Simulation summary

compound, system, method, remark, result
amorphous Ga-Zn oxide (Ga:Zn = 1:2), "O atom (bonded to 1 Ga and 3 Zn; to 3 Zn without the defect; 1.97 Å from the defect) at interstitial H (charge -1; as a hydroxyl; nearest metals Zn at 2.4 Å, Zn at 2.5 Å, Zn at 2.6 Å, Zn at 2.6 Å and Ga at 3.2 Å)", r2SCAN meta-GGA, "such values missed their lab check; a learned potential made the glass; metals trap two of the electrons, and in HSE06 such forms are almost never as stable as charge +1; includes a lasting rearrangement of the glass", oxygen-17 quadrupolar coupling C_Q -1.60 MHz; quadrupolar asymmetry parameter η_Q 0.43
"indium gallium oxide (amorphous, 1 In per 5 Ga)", "O atom (bonded to 1 In and 3 Ga at 1.82 to 2.28 Å), defect-free, melt-quenched sample 7", LAK on r²SCAN geometries, "such values missed their lab check; a learned potential made the glass; the sign means little, as η is near 1", oxygen-17 quadrupolar coupling C_Q -4.08 MHz
amorphous oxide with a metal composition of In:Ga:Zn = 1:4:1, "O atom (bonded to 2 Ga and 1 Zn; 2.47 Å from the defect) at interstitial H (charge -1; as H on metal; nearest metals Ga at 1.7 Å, Ga at 1.8 Å, Ga at 2.7 Å, Ga at 2.9 Å and Zn at 3.2 Å)", LAK on r²SCAN geometries, such values missed their lab check; a learned potential made the glass; usually not the lowest form at this charge, oxygen-17 quadrupolar coupling C_Q 5.32 MHz
"indium zinc oxide (amorphous, 5 In per 1 Zn)", "O atom (bonded to 3 In at 2.06 to 2.17 Å), defect-free, melt-quenched sample 4", r²SCAN with semicore states, such values missed their lab check; a learned potential made the glass, oxygen-17 quadrupolar coupling C_Q 4.21 MHz
amorphous oxide with a metal composition of In:Ga:Zn = 5:1:3, "O atom (bonded to 1 In and 3 Zn at 1.90 to 2.19 Å), defect-free, melt-quenched sample 6", LAK on r²SCAN geometries, such values missed their lab check; a learned potential made the glass, oxygen-17 quadrupolar coupling C_Q 0.68 MHz
amorphous InGaZnO4 generated with a cooling rate of 3 K/ps, "O atom (bonded to 1 In, 1 Ga and 2 Zn; 3.80 Å from the defect) at an O vacancy (charge +2; the missing O was bonded to 2 In and 1 Ga; nearest metals Ga at 2.3 Å, In at 2.5 Å, Zn at 2.6 Å, In at 2.9 Å and Zn at 3.2 Å)", r2SCAN meta-GGA, such values missed their lab check; a learned potential made the glass; includes a lasting rearrangement of the glass, oxygen-17 quadrupolar coupling C_Q -3.17 MHz; quadrupolar asymmetry parameter η_Q 0.83
amorphous oxide with a metal composition of In:Ga:Zn = 1:2:1, "O atom (bonded to 1 In and 2 Ga; 3.02 Å from the defect) at interstitial H (charge -1; as H on metal; nearest metals Ga at 1.6 Å, In at 2.1 Å, Zn at 2.9 Å, Zn at 3.4 Å and Zn at 3.4 Å)", LAK on r²SCAN geometries, such values missed their lab check; a learned potential made the glass; usually not the lowest form at this charge; includes a lasting rearrangement of the glass, oxygen-17 quadrupolar coupling C_Q 3.58 MHz
glassy Ga2O3, "O atom (bonded to 3 Ga; 3.92 Å from the defect) at interstitial H (charge -1; as a hydroxyl; nearest metals Ga at 2.3 Å, Ga at 2.5 Å, Ga at 2.7 Å, Ga at 2.8 Å and Ga at 3.0 Å)", LAK on r²SCAN geometries, such values missed their lab check; a learned potential made the glass; metals trap two of the electrons; includes a lasting rearrangement of the glass, oxygen-17 quadrupolar coupling C_Q 3.86 MHz
"indium zinc oxide (amorphous, 1 In per 3 Zn)", "O atom (bonded to 2 In and 2 Zn; to 1 In and 3 Zn without the defect; 2.99 Å from the defect) at interstitial H (charge +1; as a hydroxyl; nearest metals Zn at 2.4 Å, Zn at 2.5 Å, In at 2.6 Å, In at 2.9 Å and Zn at 2.9 Å)", LAK on r²SCAN geometries, such values missed their lab check; a learned potential made the glass; includes a lasting rearrangement of the glass, oxygen-17 quadrupolar coupling C_Q -1.51 MHz
amorphous oxide with a metal composition of In:Ga:Zn = 2:1:2, "O atom (bonded to 1 In and 3 Zn at 2.00 to 2.19 Å), defect-free, melt-quenched sample 7", LAK on r²SCAN geometries, such values missed their lab check; a learned potential made the glass, oxygen-17 quadrupolar coupling C_Q -2.36 MHz
amorphous oxide with a metal composition of In:Ga:Zn = 10:1:1, "O atom (bonded to 4 In; to 3 In without the defect; 2.74 Å from the defect) at an O vacancy with one H 2.5 Å away (charge -1; as H on metal; the missing O was bonded to 2 In and 1 Ga; the metals nearest to the vacant site are In at 1.4 Å, Ga at 1.6 Å, In at 2.2 Å, In at 3.2 Å and In at 3.5 Å)", LAK on r²SCAN geometries, "such values missed their lab check; a learned potential made the glass; metals trap two of the electrons, and in HSE06 such forms are almost never as stable as charge +1", oxygen-17 quadrupolar coupling C_Q 1.63 MHz
amorphous oxide with a metal composition of In:Ga:Zn = 2:1:1, "O atom (bonded to 3 In and 1 Ga; 3.21 Å from the defect) at an O vacancy holding one H (charge +1; as H on metal; the missing O was bonded to 3 In and 1 Zn; nearest metals In at 2.0 Å, Zn at 2.0 Å, In at 2.3 Å, In at 2.4 Å and Ga at 3.2 Å)", LAK on r²SCAN geometries, such values missed their lab check; a learned potential made the glass, oxygen-17 quadrupolar coupling C_Q 1.59 MHz
amorphous oxide with a metal composition of In:Ga:Zn = 2:3:1, "O atom (bonded to 2 In and 1 Ga; 3.28 Å from the defect) at an O vacancy (charge 0; the missing O was bonded to 2 In and 2 Ga; nearest metals Ga at 1.7 Å, In at 1.9 Å, Ga at 2.6 Å, In at 2.7 Å and Ga at 3.6 Å)", LAK on r²SCAN geometries, such values missed their lab check; a learned potential made the glass, oxygen-17 quadrupolar coupling C_Q 5.00 MHz
"gallium zinc oxide (amorphous, 5 Ga per 1 Zn)", "O atom (bonded to 2 Ga and 2 Zn; 2.78 Å from the defect) at an O vacancy with one H 2.9 Å away (charge -1; as H on metal; the missing O was bonded to 3 Ga; the metals nearest to the vacant site are Ga at 1.6 Å, Ga at 1.6 Å, Ga at 2.1 Å, Ga at 3.4 Å and Ga at 3.4 Å)", HSE06 on r²SCAN geometries, such values missed their lab check; a learned potential made the glass; metals trap two of the electrons, oxygen-17 quadrupolar coupling C_Q -1.79 MHz
amorphous oxide with a metal composition of In:Ga:Zn = 3:1:2, "O atom (bonded to 3 In and 1 Zn; 3.39 Å from the defect) at an O vacancy with one H 3.3 Å away (charge -1; as H on metal; the missing O was bonded to 3 In and 1 Zn; the metals nearest to the vacant site are In at 1.7 Å, In at 2.1 Å, In at 2.5 Å, In at 2.7 Å and Zn at 3.7 Å)", r2SCAN meta-GGA, "such values missed their lab check; a learned potential made the glass; it may ionize in a larger cell; metals trap two of the electrons, and in HSE06 such forms are almost never as stable as charge +1", oxygen-17 quadrupolar coupling C_Q 2.68 MHz; quadrupolar asymmetry parameter η_Q 0.63
"indium gallium oxide (amorphous, 2 In per 1 Ga)", "O atom (bonded to 1 In and 2 Ga; 2.74 Å from the defect) at interstitial H (charge -1; as H on metal; nearest metals Ga at 1.8 Å, In at 1.9 Å, Ga at 2.5 Å, Ga at 2.9 Å and Ga at 3.1 Å)", HSE06 on r²SCAN geometries, such values missed their lab check; a learned potential made the glass; usually not the lowest form at this charge, oxygen-17 quadrupolar coupling C_Q -5.28 MHz
amorphous In-Ga-Zn oxide (In:Ga:Zn = 1:1:4), "O atom (bonded to 2 Ga and 1 Zn; 2.78 Å from the defect) at interstitial H (charge +1; as a hydroxyl; nearest metals Zn at 2.3 Å, Ga at 2.4 Å, Zn at 2.5 Å, Ga at 2.6 Å and Zn at 3.1 Å)", HSE06 on r²SCAN geometries, such values missed their lab check; a learned potential made the glass; includes a lasting rearrangement of the glass, oxygen-17 quadrupolar coupling C_Q 6.03 MHz
"indium zinc oxide (amorphous, 1 In per 1 Zn)", "O atom (bonded to 1 In and 3 Zn; 3.32 Å from the defect) at interstitial H (charge -1; as a hydroxyl; nearest metals Zn at 2.5 Å, Zn at 2.5 Å, In at 2.6 Å, In at 2.9 Å and In at 3.1 Å)", r2SCAN meta-GGA, "such values missed their lab check; a learned potential made the glass; it may ionize in a larger cell; metals trap two of the electrons, and in HSE06 such forms are almost never as stable as charge +1; includes a lasting rearrangement of the glass", oxygen-17 quadrupolar coupling C_Q -2.65 MHz; quadrupolar asymmetry parameter η_Q 0.84
"gallium zinc oxide (amorphous, 1 Ga per 1 Zn)", "O atom (bonded to 2 Ga and 1 Zn at 1.83 to 2.01 Å), defect-free, melt-quenched sample 8", r²SCAN with semicore states, such values missed their lab check; a learned potential made the glass, oxygen-17 quadrupolar coupling C_Q 5.15 MHz
amorphous oxide with a metal composition of In:Ga:Zn = 3:2:1, "O atom (bonded to 2 In and 1 Ga; 3.55 Å from the defect) at an O vacancy (charge +2; the missing O was bonded to 1 In and 2 Ga; nearest metals Ga at 1.7 Å, In at 2.3 Å, Ga at 2.9 Å, Ga at 3.0 Å and In at 3.5 Å)", r2SCAN meta-GGA, such values missed their lab check; a learned potential made the glass, oxygen-17 quadrupolar coupling C_Q 5.84 MHz; quadrupolar asymmetry parameter η_Q 0.21
amorphous oxide with a metal composition of In:Ga:Zn = 4:1:1, "O atom (bonded to 2 In and 1 Ga; 3.97 Å from the defect) at an O vacancy (charge +2; the missing O was bonded to 4 In; nearest metals In at 2.2 Å, In at 2.5 Å, In at 2.5 Å, In at 2.6 Å and In at 3.1 Å)", LAK on r²SCAN geometries, such values missed their lab check; a learned potential made the glass, oxygen-17 quadrupolar coupling C_Q 5.06 MHz
"indium gallium oxide (amorphous, 3 In per 1 Ga)", "O atom (bonded to 3 In and 1 Ga; 2.56 Å from the defect) at interstitial H (charge +1; as a hydroxyl; nearest metals In at 2.6 Å, Ga at 2.6 Å, Ga at 2.7 Å, In at 2.9 Å and In at 2.9 Å)", HSE06 on r²SCAN geometries, such values missed their lab check; a learned potential made the glass, oxygen-17 quadrupolar coupling C_Q 2.99 MHz
amorphous oxide with a metal composition of In:Ga:Zn = 1:3:2, "O atom (bonded to 2 Ga and 1 Zn; 2.64 Å from the defect) at an O vacancy with one H 3.8 Å away (charge -1; as H on metal; the missing O was bonded to 3 Ga; the metals nearest to the vacant site are Ga at 1.4 Å, In at 2.1 Å, Zn at 2.4 Å, Ga at 3.3 Å and Ga at 3.4 Å)", LAK on r²SCAN geometries, "such values missed their lab check; a learned potential made the glass; metals trap two of the electrons, and in HSE06 such forms are almost never as stable as charge +1", oxygen-17 quadrupolar coupling C_Q 4.38 MHz
"indium zinc oxide (amorphous, 1 In per 2 Zn)", "O atom (bonded to 1 In and 3 Zn; 3.18 Å from the defect) at an O vacancy (charge +2; the missing O was bonded to 2 In and 1 Zn; nearest metals In at 2.1 Å, Zn at 2.2 Å, In at 2.3 Å, Zn at 2.6 Å and Zn at 3.2 Å)", r2SCAN meta-GGA, such values missed their lab check; a learned potential made the glass, oxygen-17 quadrupolar coupling C_Q 2.19 MHz; quadrupolar asymmetry parameter η_Q 0.30
amorphous oxide with a metal composition of In:Ga:Zn = 2:1:3, "O atom (bonded to 1 In, 1 Ga and 2 Zn; 3.07 Å from the defect) at an O vacancy (charge +2; the missing O was bonded to 2 In and 1 Zn; nearest metals In at 2.3 Å, In at 2.5 Å, Zn at 2.8 Å, Ga at 2.9 Å and Ga at 3.0 Å)", HSE06 on r²SCAN geometries, such values missed their lab check; a learned potential made the glass, oxygen-17 quadrupolar coupling C_Q 3.50 MHz
amorphous oxide with a metal composition of In:Ga:Zn = 5:1:6, "O atom (bonded to 2 In, 1 Ga and 1 Zn; 2.84 Å from the defect) at an O vacancy with one H 3.2 Å away (charge -1; as H on metal; the missing O was bonded to 1 In, 1 Ga and 1 Zn; the metals nearest to the vacant site are In at 1.7 Å, In at 2.0 Å, In at 2.3 Å, Zn at 2.3 Å and Zn at 3.7 Å)", LAK on r²SCAN geometries, "such values missed their lab check; a learned potential made the glass; the structure isn't a minimum in HSE06; metals trap two of the electrons, and in HSE06 such forms are almost never as stable as charge +1", oxygen-17 quadrupolar coupling C_Q 2.99 MHz
"indium gallium oxide (amorphous, 1 In per 2 Ga)", "O atom (bonded to 2 In and 1 Ga at 1.87 to 2.15 Å), defect-free, melt-quenched sample 6", LAK on r²SCAN geometries, such values missed their lab check; a learned potential made the glass, oxygen-17 quadrupolar coupling C_Q 3.74 MHz
amorphous In-Ga-Zn oxide (In:Ga:Zn = 1:3:6), "O atom (bonded to 2 Ga and 2 Zn; to 1 Ga and 2 Zn without the defect; 3.80 Å from the defect) at an O vacancy with one H 3.6 Å away (charge -1; as H on metal; the missing O was bonded to 4 Zn; the metals nearest to the vacant site are Zn at 1.6 Å, In at 1.6 Å, Zn at 1.9 Å, Zn at 3.3 Å and Zn at 3.5 Å)", r2SCAN meta-GGA, "such values missed their lab check; a learned potential made the glass; metals trap two of the electrons, and in HSE06 such forms are almost never as stable as charge +1", oxygen-17 quadrupolar coupling C_Q 1.89 MHz; quadrupolar asymmetry parameter η_Q 0.85
amorphous In-Zn oxide (In:Zn = 2:1), "O atom (bonded to 3 In and 1 Zn; 2.99 Å from the defect) at interstitial H (charge -1; as H on metal; nearest metals Zn at 1.7 Å, In at 2.1 Å, In at 3.0 Å, Zn at 3.3 Å and In at 3.9 Å)", LAK on r²SCAN geometries, such values missed their lab check; a learned potential made the glass; usually not the lowest form at this charge, oxygen-17 quadrupolar coupling C_Q 3.05 MHz
glassy In2O3, "O atom (bonded to 4 In; 3.02 Å from the defect) at an O vacancy (charge 0; the missing O was bonded to 4 In; nearest metals In at 2.0 Å, In at 2.2 Å, In at 2.5 Å, In at 2.5 Å and In at 3.4 Å)", HSE06 on r²SCAN geometries, "such values missed their lab check; a learned potential made the glass; it may ionize in a larger cell; the sign means little, as η is near 1", oxygen-17 quadrupolar coupling C_Q 2.19 MHz
"indium zinc oxide (amorphous, 1 In per 5 Zn)", "O atom (bonded to 1 In and 3 Zn; 2.58 Å from the defect) at an O vacancy holding one H (charge -1; as H on metal; the missing O was bonded to 2 In and 1 Zn; nearest metals In at 1.7 Å, Zn at 1.8 Å, In at 2.6 Å, Zn at 2.8 Å and In at 3.0 Å)", LAK on r²SCAN geometries, "such values missed their lab check; a learned potential made the glass; it may ionize in a larger cell; metals trap two of the electrons, and in HSE06 such forms are almost never as stable as charge +1; the sign means little, as η is near 1", oxygen-17 quadrupolar coupling C_Q -3.02 MHz
"gallium zinc oxide (amorphous, 2 Ga per 1 Zn)", "O atom (bonded to 3 Ga; to 2 Ga and 1 Zn without the defect; 3.03 Å from the defect) at an O vacancy (charge +2; the missing O was bonded to 2 Ga and 1 Zn; nearest metals Ga at 1.9 Å, Ga at 2.2 Å, Zn at 2.5 Å, Ga at 3.4 Å and Ga at 3.5 Å)", LAK on r²SCAN geometries, such values missed their lab check; a learned potential made the glass, oxygen-17 quadrupolar coupling C_Q 4.77 MHz